Computed values

* VMnSi4 (100) (space group C2/m, monoclinic), 15.1 Å film: GGA-PBEsol (remark: doubtful) density of states within about 0.2 eV of the Fermi level 0.659 states/eV per atom